At the r2SCAN+rVV10 level, W2As2O9 (space group Pmn21) shows a cell volume per atom of 15.2 Å³ per atom.

At the DFT-r2SCAN level, ZnTi2GeS6 (space group I41/amd) shows a net spin moment of 0.00 μB/atom.

At the r2SCAN+rVV10 level, NiSc2Se5 (space group Cm) (remark: the magnetic order is undecided) shows a net spin moment of 0.04 μB/atom.

At the r2SCAN+rVV10 level, NbMoMn3P5 (space group P21/m) shows a formation energy per atom of -0.71 eV atom⁻¹.

At the DFT-r2SCAN level, In4AlN5 (space group Cmc21) shows a net spin moment of 0.00 μB/atom.

According to r2SCAN+rVV10, La3ScAs4 (space group R3m) has a net spin moment of 0.00 μB/atom.

At the r2SCAN+rVV10 level, YSn2TaN4 (space group C2/m) shows a formation energy per atom of -0.79 eV atom⁻¹.

At the DFT-r2SCAN level, K2BaMgI6 (space group Cmc21) shows a cell volume per atom of 46.7 Å³ per atom.

At the r2SCAN+U level, FeHfF6 (space group Immm) shows a crystal density of 4.30 g/cm³ and an energy above the convex hull of competing phases of 17 meV per atom.

According to DFT-HSE06, Sc2(CN2)3 (space group R-3c) has a calculated energy band gap of 4.67 eV.

At the DFT-r2SCAN level, MgTiN2 (space group R-3m) shows a formation energy per atom of -1.56 eV atom⁻¹.

At the DFT-r2SCAN level, the (2-1-11) surface of BiGaO3 (space group P31) shows a surface formation energy of 0.90 J m⁻².

According to DFT-r2SCAN, Fe2Pd3Ge3 (space group P63/mcm) has a crystal density of 9.58 g/cm³, an energy above the convex hull of competing phases of 61 meV per atom, a cohesive energy per atom of 4.43 eV atom⁻¹ and a DOS(E_F) of 0.23 per eV per atom.

According to DFT-r2SCAN, Zr2O (space group Amm2) (no spin) has a cell volume per atom of 16.6 Å³ per atom.

At the DFT-r2SCAN level, BaBiCuF7 (space group P21/c) (remark: the magnetic order is undecided) shows a net spin moment of 0.00 μB/atom.

At the DFT-r2SCAN level, DyTiGe3 (space group P63/mmc) shows a crystal density of 7.42 g/cm³, an energy above the convex hull of competing phases of 37 meV per atom and a DOS(E_F) of 0.24 per eV per atom.

At the DFT-r2SCAN level, the (121) facet of TaNb4Fe4Si4 (space group I4/m) shows a surface formation energy of 2.47 J m⁻².

According to r2SCAN+rVV10, AgHg2GaTe4 (space group I-42m) has a G of 15 GPa and a Young's modulus of elasticity of 41 GPa.

According to r2SCAN+rVV10, AgNbSiS4 (space group P2/m) has a formation energy per atom of -0.81 eV atom⁻¹.

At the r2SCAN+rVV10 level, β-SeO2 shows a formation energy per atom of -0.75 eV atom⁻¹. Experiment gives SeO2 (P42/mbc) a formation enthalpy of -230 kJ/mol (298 K).

According to DFT-r2SCAN, BaSrIn2Se5 (space group P21/c) has a net spin moment of 0.00 μB/atom.

According to r2SCAN+U+rVV10, Pb9Ti5O28 (space group P-1) has a cell volume per atom of 12.3 Å³ per atom.

At the DFT-r2SCAN level, YFeGe (space group P4/nmm) shows a crystal density of 6.28 g/cm³, an energy above the convex hull of competing phases of 90 meV per atom, a cohesive energy per atom of 4.78 eV atom⁻¹ and a DOS(E_F) of 0.48 per eV per atom.

According to HSE06 fit to orders, Monte Carlo, Cs4MnFe3O8 (space group P21212) (transition: Néel) has a Néel temperature from HSE06 energy mapping of 566 K.